DFT results

HSE06 run on Tl4Br3At (No. 65), thallium-site lead (Pb_Tl) (next to 2 At and 4 Br), substitution level 1/16 (remark: doubtful: it includes the strain energy of another functional's geometry) finished: energy of substitution = 1.60 eV
r2SCAN run on Zn2Sn2P3Sb (C2), Bi substituting for Sb, 1 in 4 finished: energy of substitution = 0.45 eV
PBEsol run on Sc5Ge3 (No. 193), scandium-site indium (In_Sc) (8-fold site), substitution level 1/20 finished: energy of substitution = 1.64 eV
PBEsol run on RuRhNi2Al4 (No. 123), ruthenium-site cobalt (Co_Ru), substitution level 1/4 finished: energy of substitution = 0.37 eV
HSE06 run on VNi2Ga (No. 225), vanadium-site tungsten (W_V), substitution level 1/8 (remark: doubtful: it includes the strain energy of another functional's geometry) finished: energy of substitution = 1.12 eV
PBEsol run on Mg4Au3Cu (No. 166), gold-site palladium (Pd_Au) (14-fold site), substitution level 1/12 finished: energy of substitution = -0.22 eV
LDA run on SrCuAs (No. 194), copper-site palladium (Pd_Cu), substitution level 1/8 (remark: doubtful: it includes the strain energy of another functional's geometry) finished: energy of substitution = -0.58 eV
PET-OMAD-S (machine-learned potential) run on Cu5Sb (No. 12), antimony-site lead (Pb_Sb), substitution level 1/6 finished: energy of substitution = 0.66 eV